Calculated properties

## Si, Fe–Al complex (Fe_i–Al_Si), charge 0, spin 3/2, about Cs symmetry, nucleus: Si with 4 Si at 2.35 to 2.39 Å and 1 Fe at 2.80 Å, 2.8 Å from the atom with the most spin
PBEsol on HSE06 geometries results
spin-up minus spin-down electron count in the atom's Voronoi cell: -0.005 electrons

## 4H-SiC (space group P63mc), F replacing C (FC), 4H polytype, charge +2, spin 1/2, on the quasi-cubic site of C, about Cs symmetry, nucleus: Si with 4 C at 1.88 to 1.92 Å, 2.9 Å from the atom with the most spin, mean of 2 alike
HSE06 results
remark: this charge is never the stable one
spin-up minus spin-down electron count in the atom's Voronoi cell: 0.010 electrons
atomic s spin population ρs (PAW sphere): 0.002 electrons
atomic p spin population ρp (PAW sphere): 0.001 electrons
d contribution to the site's PAW-sphere spin magnetisation: 0.002 electrons